DFT results

GGA-PBEsol gives Ba4TeSI2 (space group Imma) a formation energy of -1.77 eV/atom. r²SCAN predicts that Na12Li2Mn2O9 (space group P-3, no. 147) has a maximum spin magnetic moment on a single atom of 4.380 μ_B. HSE gives Fe4S5 (space group Cmcm, no. 63) (remark: doubtful: it includes the strain energy of another functional's geometry) a formation energy of -0.10 eV/atom. GGA-PBEsol gives Ba2CeSnO6 (space group Fm-3m, no. 225) a theoretical band gap of 2.45 eV. SOGGA gives V2MoO8 (space group Cmm2) (+2% biaxial strain in the (010) plane) a theoretical band gap of 0.82 eV. r²SCAN gives K2OsBr6 (space group Fm-3m) (-2% uniaxial strain along [111]) a total magnetic moment per atom of 0.22 μB per atom. GAM gives CaCuF6 (space group R-3) a spin polarization near EF of 99.67 % and a maximum spin magnetic moment on a single atom of 0.455 μ_B. GGA-PBEsol predicts that chalcopyrite CdSnAs2 (-1% uniaxial strain along [100]) has a strain energy per atom of 0.395 meV atom⁻¹ and an axial stress under uniaxial loading (tensile positive) of -0.411 GPa. DFT-LDA gives MoNi3 (space group Pm-3n, no. 223) (remark: doubtful: it includes the strain energy of another functional's geometry) a formation energy of -0.07 eV/atom. r²SCAN predicts that SrAu2GeO4 (space group I222, no. 23) has an optical transition energy (median) of 6.147 eV. SevenNet-l3i5 (machine-learned potential) gives Y3FeIn5 (space group P-62m, no. 189) (remark: not the ground state) an atomic volume of 24.4 Å3/atom. AM05 gives SnGe3C6 (space group R3m) a density of states within about 0.2 eV of the Fermi energy of 0.167 states/eV per atom. r²SCAN gives MnB4 (space group Immm, no. 71) (+3% shear strain between [001] and [100]) a density of states within about 0.2 eV of the Fermi energy of 0.099 states/eV per atom, a spin polarization near EF of -21.18 %, a maximum spin magnetic moment on a single atom of 0.716 μ_B, a strain energy per atom of 5.084 meV atom⁻¹ and a shearing stress of 7.451 GPa. HSE gives CoRhCl6 (space group R-3, no. 148) (at 6 GPa) a density of states within about 0.2 eV of the Fermi energy of 0.172 states/eV per atom, a spin polarization near EF of -95.29 % and a maximum spin magnetic moment on a single atom of 2.619 μ_B. GGA-PBEsol gives MnCo7 (space group P-6m2, no. 187) (remark: doubtful) an elastic stiffness c13 of 115.0 GPa, an elastic stiffness c33 of 451.4 GPa, an elastic stiffness c44 of 115.5 GPa, a maximum spin magnetic moment on a single atom of 2.355 μ_B, a polycrystalline Poisson's ratio ν (Hill average) of 0.262 and an aggregate compressional wave velocity VP of 6.513 km s⁻¹. r²SCAN gives In2Al2PAs3 (space group Cmmm, no. 65) (at 8 GPa) a density of states within about 0.2 eV of the Fermi energy of 0.411 states/eV per atom. mBEEF predicts that LuSc2ZnN (space group P4/mmm, no. 123) has a theoretical band gap of 0.00 eV. DFT-LDA gives C16H10HgN4S4 (space group C2, no. 5) (-2.4% biaxial strain in the (001) plane) (remark: doubtful) a harmonic mean of the directional hole effective masses of 8.423 m₀. N12 predicts that AuNi2VS4 (space group P-42m, no. 111) has a density of states within about 0.2 eV of the Fermi energy of 0.886 states/eV per atom, a spin polarization near EF of -33.46 % and a maximum spin magnetic moment on a single atom of 0.420 μ_B. SCAN predicts that SrScO3 (space group Pm-3m) has an atomic volume of 13.8 Å3/atom. BEEF-vdW gives Tl2Ni3Se4 (space group Fmmm, no. 69) (+1.2% shear strain between [010] and [100]) a strain energy per atom of 0.117 meV atom⁻¹ and a shearing stress of 0.137 GPa. r²SCAN+rVV10 predicts that CaSnI4 (space group C2/m) has a formation energy of -1.45 eV/atom. GGA-PBEsol predicts that Co7Ni5 (space group Pmm2, no. 25) has a total magnetic moment per atom of 1.22 μB per atom. GAM predicts that NdAlSi2 (space group P-3m1) has a density of states within about 0.2 eV of the Fermi energy of 2.230 states/eV per atom, a spin polarization near EF of 88.19 % and a maximum spin magnetic moment on a single atom of 3.507 μ_B.